First-principles data

| compound | space group | system | method | remark | workfunction [eV] | experimental value |
|---|---|---|---|---|---|---|
| Li1 N2 U1 | I4_1/amd | (0 0 1) surface, 8.3 Å film | TASK | - | 1.31 | - |
| Pd1 Sc1 Y1 | Pnma | (0 0 1) surface, 12.5 Å film | HSE06 | - | 2.79 | - |
| NbMo | Fd-3m | (111) surface, 11.1 Å film | PBEsol | - | 4.00 | - |
| Mg1 Zn4 Zr5 | P4/mmm | (1 1 0) surface, 9.4 Å film | PBEsol | - | 4.05 | - |
| Cu3 Ni1 Si2 Sr2 | P3m1 | (11-20) surface, 10.2 Å film | HSE03 | - | 3.33 | - |
| Ag6 Al1 | I4/mmm | (0 0 1) surface, 13.5 Å film | r²SCAN | - | 4.09 | - |
| Ca1 In2 Pt4 Y1 | P-6m2 | (11-20) surface, 4.5 Å film | r²SCAN | - | 3.85 | - |
| Sr2Sb2Te | - | (101) film, about 12 Å thick (on the ordered crystal's own axes), with As for the outermost Sb | LDA | - | 2.39 | - |
| Co2 In4 Sc5 | Pbam | (1 0 0) surface, 3.7 Å film | r²SCAN | - | 3.30 | - |
| tetraberyllium boride (Be4B) | P4/nmm | (1 0 0) surface, 5.0 Å film | HSE06 | - | 4.69 | - |
| HfRhPdSn | F-43m | (110) surface, 4.6 Å film | HSE06 | - | 3.96 | - |
| Al2 Cu1 Ni2 | P3m1 | (11-20) surface, 7.9 Å film | vdW-DF2 | - | 4.46 | - |
| double perovskite La2CoPtO6 | - | (0 1 0) surface, 5.8 Å film | PBEsol | - | 4.53 | - |
| Ge2 Pd2 Sr1 | I4/mmm | (1 0 0) surface, 8.7 Å film | r²SCAN | - | 3.85 | - |
| dimanganese boride (Mn2B) | I4/mcm | (1 0 0) surface, 10.0 Å film | optB86b-vdW | doubtful | 3.86 | - |
| CaAu2Si2 | I4/mmm | (100) surface, 8.6 Å film | TM | - | 4.16 | - |
| Nb5Mo4Ru | P4/mmm | (110) surface, 4.5 Å film | r²SCAN | - | 4.43 | - |
| Mo2 S6 Ta1 | Cm | isolated sheet, 2 layers | PBEsol | - | 5.90 | - |
| As2 Bi1 Y3 | P-3m1 | (10-10) surface, 14.3 Å film | r²SCAN | - | 3.91 | - |
| Ag1 Mg1 Sr2 | P4/mmm | (1 1 0) surface, 11.1 Å film | HSE06 | - | 2.61 | - |
| Pd8 Sb1 Te2 | C2/m | (1 0 0) surface, 7.1 Å film | r²SCAN | - | 4.56 | - |
| Mo1 Nb1 S2 Se2 | C2/m | isolated sheet, 2 layers | LDA | - | 6.04 | - |
| alpha-rhombohedral boron | - | (10-11) surface, 8.0 Å film | r²SCAN | - | 4.80 | B (phase not stated): work function = 4.5 eV (photoelectric) |
| Mg8Pt2Bi3 | Cmmm | (100) surface, 13.4 Å film | r²SCAN | - | 3.75 | - |